First-principles data

surface decomposition of MoOCl<sub>3</sub>* to MoOCl<sub>2</sub>* + Cl* on the Si termination of tetragonal-phase MoSi<sub>2</sub>(112) was studied in RPBE//rev-vdW-DF2 (remark: this method puts whole depositions too far uphill), where its reaction energy (each species adsorbed separately) equals -1.19 eV. The reaction NH2* + H* → NH3(g) (recombinative desorption) at two neighbouring top atoms (Ga-NH2 and Ga-H) on otherwise H-capped GaN(0001) (in-plane strain ε = −3.0%) (three out of four top-layer atoms carry H, 0.99 nm² simulation cell) was studied in ωB97M-V//r2SCAN+rVV10 (remark: not checked against measurements; the surface rearranged as it relaxed), where its reaction energy (to the separated products) equals 3.25 eV, its reaction energy (to the adsorbed products, before desorption) equals 1.45 eV and its desorption energy of the gaseous product equals 1.80 eV.